Simulation summary

r²SCAN+rVV10 gives Sb-121 Mossbauer data on rhombohedral Sb4Te2S [R-3m] a mean isomer shift against InSb of -4.70 mm/s.
r²SCAN+rVV10 gives Sb-121 Mossbauer data on monoclinic Rb3Sb2Br9 [P21/c] a mean isomer shift against InSb of -8.76 mm/s.
r²SCAN+rVV10 predicts that Sb-121 Mossbauer data on monoclinic Ca5Au2Sb5 [C2/m] has a mean isomer shift against InSb of 0.37 mm/s.
r²SCAN+rVV10 gives Sb-121 Mossbauer data on tetragonal PrAuSb2 [P4/nmm] a mean isomer shift against InSb of -0.38 mm/s.